Computed values

face-centered cubic cobalt metal, Pt(Co) by RPBE → site-projected magnetic moment at the solute, μ_solute 0.3 Bohr magnetons, difference in total spin moment between the defective and perfect supercells, M(defect) − M(perfect) -1.6 Bohr magnetons
theta-TaN (space group P-6m2), W on Ta's site next to a vacancy of Ta, in the lowest form on its migration path by DFT-r2SCAN (remark: not checked against measurements) → site-projected magnetic moment at the solute, μ_solute 0.0 Bohr magnetons, difference in total spin moment between the defective and perfect supercells, M(defect) − M(perfect) 0.6 Bohr magnetons